According to r²SCAN+rVV10, Ba₂CdBi₂ (space group #36) has an energy above hull of 0.0 meV/atom, a cohesive energy of 3.13 eV/atom, a density of 6.80 g/cm³ and a formation energy with spin-orbit coupling of -0.943 eV/atom.